DFT results

MoWO6 (P4mm), -1% biaxial strain in the (001) plane / PBEsol (remark: doubtful) / min. Mo–1NN distance 1.697 angstrom